Computed values

At the DFT (r2SCAN) level, V₂Ir₃Zn (P4/mmm) (under 4.5 GPa pressure) shows a unit-cell parameter a of 2.797 Å, a unit cell dimension c of 10.38 Å, a D_calc of 15.23 g cm⁻³, an average nearest-neighbour interatomic distance of 2.594 Å, a minimum first-shell coordination distance d_min of Ir of 2.560 Å and a maximum distance from Ir to its first-shell neighbors of 2.797 Å.